We ran HSE06-D3(BJ)//r2SCAN+rVV10 on the reaction GaH(g) → GaH* (adsorption of a growth species) on clean GaN(000-1) with a 2×2 Ga-adatom reconstruction (lateral cell area of 1.05 nm²) (remark: not checked against measurements; a bond of the slab itself opens; includes a rearrangement of the surface) and found that its energy change on adsorption ΔE is -3.58 eV. When the jump of one host Si atom into a neighboring Si vacancy in dipalladium silicide (Pd2Si) (P-62m) (Si(1b) → Si(1b) jump between equivalent sites, d = 3.5 Å, fractional displacement (0, 0, 1)) is calculated with r2SCAN + a wind-force scattering model (remark: this method missed its lab check; the crystal distorts easily, so it may depend on the cell; may depend on the cell's size; another atom leaves its site on the way; its sign is often wrong in transition metals), the wind effective valence times resistivity, K, with the current parallel to the atomic jump (negative sign for a wind force along the electron flow) is 75 μΩ·cm. When the B–vacancy pair (B_C–V_C) in carbon (C) (Fd-3m) (charge -1, spin 1, about C3v symmetry, nucleus: C with 4 C at 1.50 to 1.55 Å, 1.5 Å from the atom with the most spin, mean of 6 alike) is calculated with HSE06, the A(¹³C) principal value (smallest in magnitude) is -4.85 MHz, the principal ¹³C hyperfine coupling constant of intermediate magnitude is -7.81 MHz, the principal ¹³C hyperfine coupling constant of largest magnitude is -8.26 MHz and the core spin-polarisation contribution to the ¹³C Fermi contact term is 0.67 MHz. When gaseous In2(C2H7N2)2(Me)4 in the saturated vapor over solid In2(C2H7N2)2(Me)4 (C2H7N2 has SMILES CN(C)[NH-]) (molecular crystal, space group P-1, 1 formula unit per primitive cell, hypothetical packing copied from the Ga analogue) is calculated with r2SCAN-D4//rev-vdW-DF2 (remark: the same calculation in rev-vdW-DF2 missed its lab check on differences between like compounds; melting and decomposition are ignored; this method overstates metal-organics' vapor pressures, on average over tenfold; the real compound may be bridged, and far less volatile), the mole fraction in the saturated vapor at a total pressure of 1 Torr is 1. We ran r2SCAN+rVV10 on the reaction Mo(cht)(CO)3 → C10H7MoO3* + H* (by C-H scission, on the surface's metal atoms; Mo(cht)(CO)3 = tricarbonyl(cycloheptatriene)molybdenum) on bare TiN(100) (1.16 nm² cell) (remark: not checked against measurements) and found that its adsorbed-product state energy with respect to the isolated reactants is -1.13 eV. We ran HSE06 on nitrogen incorporated in place of oxygen in an amorphous In-Zn-O network (In-to-Zn ratio of 1 to 2) (on a fourfold-coordinated O site with Zn (1.95, 1.98 Å) and In (2.17, 2.28 Å) neighbors in the defect-free host) (remark: a learned potential made the glass; not checked against measurements, and a related check on crystals missed; one site in one model) and found that its reaction energy for filling the oxygen vacancy with ½N2 (charge state 0 → -1, Fermi level at the CBM, negative if favorable) is 1.50 eV and its reaction energy for filling the oxygen vacancy with ½N2 (charge state +2 → -1, Fermi level at the CBM, negative if favorable) is 3.45 eV. When interstitial B at the metastable form of the coincidence interface of Si-terminated NiSi2(111) with O-terminated α-quartz SiO2(0001) (lowest-energy interstitial site, 1 solute per 0.88 nm², 7:4 surface-cell coincidence, twist 19.1°, SiO2 strain 2.4% and 2.4%) is calculated with r2SCAN (remark: not checked against measurements; an idealized interface, with no sites tried inside the SiO2; the partner has distorted; the clean interface may be only metastable), the solute segregation energy from a bulk interstitial position in NiSi2 (negative for binding) is -3.41 eV. When a Si monovacancy in zircon-type hafnium(IV) silicate (charge -1, spin 1/2, about C1 symmetry, nucleus: O with 1 Si at 1.63 Å and 2 Hf at 2.14 to 2.22 Å, 2.65 Å from the atom with the most spin) is calculated with DD-PBE0 on HSE06 geometries, the ¹⁷O isotropic hyperfine coupling constant is -6.96 MHz, the ¹⁷O axial hyperfine parameter b with A∥ = a + 2b is -3.24 MHz and the N↑ − N↓ in the atom's Voronoi cell is 0.016 electrons. When the reaction C4H10O3P* → C4H9* + HO3P* at a full inhibitor layer of butylphosphonic acid (bound by BuPO3H2 → PC4H10O3* + ½ H2; 5.4 per nm²) on bare Cu(111) (1.48 nm² cell) is calculated with r2SCAN+rVV10 (remark: a surface atom is also pulled from its site; other bonds change too), the q_Bader of the reacting Cu atom at the transition state is 0.70 e, the q_Bader of the reacting C atom at the transition state is -0.22 e and the q_Bader of the reacting P atom at the transition state is 3.01 e. We ran optB86b-vdW on single-layer MoS2 encapsulated by one WS2 layer on each side in an AbA CaC AbA sequence (stacking listed bottom to top, anions in uppercase, layers strained to a common in-plane lattice constant) (remark: not checked against measurements) and found that its a is 3.166 Å, its binding energy per pair of adjacent layers is 25.07 meV/Å^2, its potential step (top vacuum minus bottom vacuum) is 0.0 mV and its out-of-plane dipole moment per unit area P_2D (positive upward) is 0.000 pC/m. We ran transition-state theory on r2SCAN+rVV10 on the etch step (*C)3Si(OH) + HF(g) + HF(g) → (*C)2SiF(OH) + *CH + HF(g) (HF breaking the Si-C back bond, with a second HF as the proton's relay) on OH-terminated 4H-SiC(0001) (one OH per surface Si atom) (0.98 nm² slab model) (remark: this method missed its lab check on barriers; on the hexagonally stacked one of this polytype's two terraces) and found that its log10 of the rate constant in s⁻¹ for reaction from the adsorbed state at 25 °C is -43.5, its log10 of the rate constant in s⁻¹ for reaction from the adsorbed state at 250 °C is -19.5 and its log10 of the rate constant in s⁻¹ for reaction from the adsorbed state at 600 °C is -6.7. We ran PBEsol on the Mo3 cluster on a (101)-oriented α-cristobalite SiO2 substrate with NH2 at an areal density of 4.9 nm⁻² (not reacted with the substrate) (remark: the same calculation in r2SCAN+rVV10 missed its lab check; may include a change of the surface itself; rests on an intact structure that is metastable against reacting with the surface; the program warned about an electronic state; the surface is metastable, as it has a lower form) and found that its energy of the heaped or upright form less the flat-lying form is -0.46 eV. We ran ωB97M-V//ωB97X-D3(BJ) on the gas-phase protolysis MoCl4 + HN(CH3)2 → Mo(N(CH3)2)Cl3 + HCl (remark: this method missed its lab check on activation energies) and found that its activation enthalpy at 298 K relative to the separated reactants on the triplet surface is 27.0 kJ/mol. When Pca2₁ Hf0.5Zr0.5O2 with Sc on 12.5% and Ta on 12.5% of the cation sites (fully relaxed (zero stress), one Hf12Zr12Sc4Ta4O64 SQS realization, single ferroelectric domain, Voigt axes 1 ∥ long lattice vector and 3 ∥ P counted from fluorite) is calculated with r2SCAN+rVV10 (remark: not checked against measurements), the second-order elastic constant C44 is 91 GPa, the second-order elastic constant C55 is 91 GPa and the second-order elastic constant C66 is 131 GPa. When gaseous Rh(cod) (name: (1,5-cyclooctadiene)rhodium) is calculated with ωB97X-D3(BJ), the net atomic charge of rhodium in the Hirshfeld scheme is 0.22 e, the Hirshfeld charge on the 1,5-cyclooctadiene ligand is -0.22 e, the Hirshfeld spin population on the Rh atom is 0.86 and the Hirshfeld spin population on the 1,5-cyclooctadiene ligand is 0.14. When surface V_Ir on IrSi(010) (MnP prototype, Ir/Si termination) (bulk-truncated surface) is calculated with r2SCAN (remark: not checked against measurements; the perfect crystal would probably distort at 0 K; a lower path may exist; this ideal face wouldn't be stable in equilibrium; the crystal distorts easily, so it may depend on the cell), the attempt frequency ν0 (Vineyard) across [100] is 7.0 THz and the absolute value of the imaginary vibrational frequency at the transition state, across [100] is 2.5 THz. We ran ωB97M-V//r2SCAN+rVV10 on XeF2 on Ge(100)-(2×1) with each dimer atom capped by a single Cl (coverage 0.78 per nm², reacted: split into Xe (unbound) and 2 × F (on Ge), 2 Xe-F bonds opened) (remark: not checked against measurements; other products may be lower) and found that its energy of reactive adsorption from the gas phase, negative for exothermic adsorption is -5.65 eV. We ran PBE0-D3(BJ)//ωB97X-D3(BJ) on the gas-phase dissociation AlH3(PMe3) → AlH3 + PMe3 (remark: not checked against measurements) and found that its bond dissociation energy at 0 K is 1.25 eV. We ran r2SCAN+rVV10 on the reaction N-H* + MoF6 → N-MoF5* + HF (first ligand exchange) on β-Si3N4(0001) with mixed NH2 (6.0 per nm²) and NH (6.0 per nm²) termination (lateral cell area of 1.50 nm²) (remark: other bonds change too) and found that its zero-point vibrational energy (ZPVE) correction to the reaction energy between separated reactants and separated products is -0.09 eV. We ran ωB97M-V//r2SCAN+rVV10 on the reaction Mo(CO)6 → Mo(CO)5* + CO at a full inhibitor layer of benzotriazole (bound by benzotriazole + OH* → C6H4N3* + H2O; 3.6 per nm²), less one molecule per cell, on OH-terminated amorphous Al2O3 (7.2 OH nm⁻²) (slab cell with a surface area of 1.11 nm²) (remark: not checked against measurements; one patch of a glass that a learned potential made; the slab has a lower form) and found that its ΔE‡ relative to the separated reactants is 0.44 eV, its Ea from the adsorbed state is 1.32 eV, its adsorbed-product state energy with respect to the isolated reactants is 0.41 eV and its energy of the separated products relative to the separated reactants is 0.51 eV. We ran LC-ωPBE-D3(BJ)/SMD//B3LYP-D4 on the aluminum silicate wet-etch step in which aqueous HF2⁻ cleaves the Al–O bond of the model cluster [Al(OH)3-OSi(OH)3]⁻ (3 additional explicit waters, etchant concentration 1 mol/L, via initial coordination of the entering group to the metal) (remark: this method missed its lab check; the change with temperature is unreliable; continuum solvation is poor at so high a charge; the metal has fewer neighbors than in many solids, so may react far more easily than its film; the metal may hold too few waters; ωB97M-V's barriers on metals are below measured ones; forms with a further bridge, which can be much lower, were left out) and found that its log₁₀(k_TST/s⁻¹) per bond (80 °C, [etchant] = 1 M) is 5.1. When the O + Ru system (two neutral atoms in free space) (lowest-energy electronic state found) is calculated with scalar-relativistic r2SCAN, the E(next) − E(lowest) for the electron configurations found at R = 0.5 Å is 0.69 eV, the E(next) − E(lowest) for the electron configurations found at R = 0.6 Å is 0.05 eV, the E(next) − E(lowest) for the electron configurations found at R = 0.7 Å is 0.45 eV, the E(next) − E(lowest) for the electron configurations found at R = 0.8 Å is 0.69 eV, the E(next) − E(lowest) for the electron configurations found at R = 0.9 Å is 0.90 eV and the E(next) − E(lowest) for the electron configurations found at R = 1 Å is 0.96 eV. We ran ωB97X-D3(BJ) on gaseous SnF2Br2⁺ (doublet, cation of: dibromodifluorotin) and found that its central atom–ligand distance d(Sn–F) is 1.857 Å, its central atom–ligand distance d(Sn–Br) is 2.462 Å, its angle subtended at Sn by two Br atoms is 75 °, its Br-Sn-F bond angle is 116 ° and its angle subtended at Sn by two F atoms is 113 °. We ran r2SCAN on Sc-doped wurtzite AlN with Sc on 33.3% of cation sites ((0001) film, εxx = εyy = -1%, single SQS cell (Al32Sc16N48)) (remark: the same calculation in r2SCAN+rVV10 missed its lab check) and found that its optical dielectric constant normal to the c-axis is 4.93 and its high-frequency dielectric constant parallel to the c axis is 5.16.